Simulation summary

* TaCr2Mn (F-43m): LDA minimum optical phonon frequency ω_min at the Γ point (imaginary modes negative) 228.4 cm⁻¹
* KAgSnF6 (P312): PBEsol formation energy from the elements -2.3 eV atom⁻¹
* BaTeSe2 (P4mm), +1% biaxial strain in the (001) plane: PET-OMAD-S (machine-learned potential) average volume per atom 31 Å3/atom
* PdAl (P213), +2% biaxial (001) strain at constant perpendicular cell length: MS1 density of states within about 0.2 eV of the Fermi energy 0.265 states/eV per atom, E(ε) − E(0) 12.92 meV atom⁻¹, direction-averaged in-plane stress σip (positive for tension) 6.904 GPa
* CuSnBi (F-43m), at 3 GPa: CHGNet 0.3.0 (machine-learned potential) average volume per atom 23 Å3/atom
* ZrAuAg (I4mm): r2SCAN mass density 11.69 g/cc, average nearest-neighbour interatomic distance 2.891 Å, unit cell dimension a 3.564 Å, unit cell dimension c 8.865 Å, mean Au-site bond distance (CN = 10) 2.921 Å
* GaAlInB2N5 (Cm): rMGGAC calculated electronic band gap 2.5 eV
* B19 TiPd (Pmma), +2.4% biaxial strain in the (100) plane, other dimensions held: HSE12 density of states within about 0.2 eV of the Fermi energy 0.693 states/eV per atom, average Fermi velocity 4.021 10⁵ m/s, E(ε) − E(0) 19.53 meV atom⁻¹, direction-averaged in-plane stress σip (positive for tension) 7.895 GPa